Computed values

Mn2CrGeN in I4/mcm was studied in PBEsol (remark: doubtful), where its lowest zone-center optical phonon frequency (negative if imaginary) equals 155.2 1/cm.

Neutral Sn on the Se site (2-fold site) in a sheet of Sn3Se3S (28-atom cell) was studied in WC (remark: doubtful), where its conduction band minimum below the vacuum level equals 4.34 eV.

A P atom occupying a C lattice site in Hf4ZrC4 in I4/m (1 in 16) was studied in HSE06, where its DOS near EF (about ±0.4 eV) equals 0.240 states/eV per atom.

Sr2ZnHgO4 in P2/m was studied in r2SCAN, where its volume per atom equals 19.7 Å3/atom.

A Sn atom occupying a Zr lattice site in Zr2ZnN in R-3m (1 in 14) was studied in HSE06, where its DOS near EF (about ±0.4 eV) equals 0.352 states/eV per atom.

Within BEEF-vdW, the MnCu4S5 (100) surface in I-4 (12.1 Å film) is found to have a vacuum work function of 5.86 eV.

U3Ru2RhSn3 in P-6 was studied in r2SCAN, where its net spin moment equals 0.68 μB/atom.

Within r2SCAN+SOC, a Ti atom occupying a Sn lattice site in cobalt distannide (CoSn2) in I4/mcm (1 in 16) is found to have a substitution energy of -0.85 eV.

Cu substituting for Pt in BaSrPt in F-43m (1 in 8) was studied in r2SCANh, where its highest spin magnetic moment among all atomic sites equals 0.046 μ_B.

Within PBEsol+SOC, a Pd atom occupying a Mg lattice site in magnesium acetylide (MgC2) in P42/mnm (1 in 16) (remark: doubtful: the cell's symmetry or starting geometry may have kept it from a lower structure) is found to have a calculated largest Eg near the Fermi energy of 1.911 eV and a calculated ε(lowest unoccupied) − ε(highest occupied) of 1.911 eV.

Within optB88-vdW, CoPdP in P4/nmm (remark: doubtful: it includes the strain energy of another functional's geometry) is found to have a heat of formation of -0.54 eV/atom.

CaRh2GeP in I4mm was studied in PBEsol, where its bulk modulus K equals 129 GPa.

A neutral Ru-on-Sn antisite in ZrRu2Sn in Fm-3m (32-atom cell) was studied in vdW-DF3-opt2 (remark: doubtful: the average over energy may be far from the value at the Fermi level itself, and can even change the other way), where its DOS near EF (about ±0.4 eV) equals 0.414 states/eV per atom.

Within PBEsol, VNi5As in P4/mmm is found to have a DOS near EF (about ±0.4 eV) of 0.945 states/eV per atom, a spin polarisation in the vicinity of the Fermi level of 18.83 % and a highest spin magnetic moment among all atomic sites of 0.586 μ_B.

Within HSE06, the MnAu3 (100) surface in I4/mmm (6.0 Å film) is found to have a calculated band gap of 0.00 eV.

Within PET-OMat-S (machine-learned potential), the CoPt2Cu (110) surface in P4/mmm (5.7 Å film) is found to have a surface formation energy of 2.01 J/m².

the BaSnS3 (001) surface in Pnma (14.5 Å film) was studied in HSE06, where its average nearest-neighbor distance equals 2.632 Å, its geometric slab thickness excluding atomic radii equals 13.33 Å and its minimum interatomic distance equals 2.407 Å.

Within r2SCAN, a neutral native Se interstitial in Ge6SSeTe4 in Pm (24-atom cell) is found to have a maximum displacement of a host atom from its unrelaxed position of 1.318 Å.

Within HSEsol, the (10-10) surface of Au3Cu in R-3m (8.2 Å film) is found to have a calculated band gap of 0.00 eV. Experimentally, bulk Au3Cu (ordered L1_2, Pm-3m) has a band gap of 0 eV (metallic, no gap).

Ni2Cu in C2/c was studied in HSE06, where its calculated band gap equals 0.00 eV.

Within PBEsol, a Cr atom occupying a Ti lattice site in rhombohedral barium titanate in R3m (11.1% Cr) is found to have a net spin magnetization integrated over the cell of 2 μ_B and a highest spin magnetic moment among all atomic sites of 1.605 μ_B.

Ni3PtPd8Tl4 in I4/mmm was studied in PBEsol, where its volume per atom equals 15.5 Å3/atom.

Within rev-vdW-DF2, neutral La on the Ga site (4-fold site) in La2Ni4InGa3 in P-4m2 (30-atom cell, from the pure elements) (remark: doubtful: it includes the strain energy of another functional's geometry) is found to have a formation enthalpy of 1.29 eV.

A neutral Ti monovacancy (8-fold site) in Ti3Mo2Si3 in Amm2 (32-atom cell) was studied in N12, where its DOS near EF (about ±0.4 eV) equals 0.796 states/eV per atom.